We ran DFT-HSE06 on the (110) face of VGeO4 (space group I41md) (6.6 Å thick film) and found that its surface energy is 1.0 J/m².
When a Te substitutional on S in AgPt2S4 (space group I41/amd) (1 of 16 replaced) is calculated with DFT (LDA), the density of states within about 0.4 eV of the Fermi level is 0.489 states/eV per atom.
We ran r2SCAN+SOC on La4GaSn3 (space group Pmm2) and found that its density of states within about 0.4 eV of the Fermi level is 0.776 states/eV per atom.
We ran DFT-HSE06 on Ni2AgSn4 (space group C2/m) and found that its volume is 20 Å³ per atom.
We ran DFT-PBEsol on a (10-10) thin film of Ni5Mn (~7 Å thick ({11-20} of the parent hexagonal lattice), outermost Ni replaced by Pt) and found that its density of states within about 0.2 eV of the Fermi level is 1.590 states/eV per atom, its spin polarisation near the Fermi level is -17.08 % and its largest spin moment on one atom is 3.106 μB.
When N substituting for O in RaPdO2 (space group Cmcm) (1 in 16) is calculated with mBEEF, the net spin moment of the cell is 1.001 μB and the largest spin moment on one atom is 0.500 μB.
When BaSiF6 (space group Fm-3m) is calculated with HISS+SOC, the calculated smallest direct gap is 10.13 eV.
When Ni (Fm-3m) is measured, the saturation moment per atom is 0.61 μB (fcc, 0 K). When Ni (space group Fm-3m) is calculated with WC, the net magnetic moment is 0.6 μB per atom.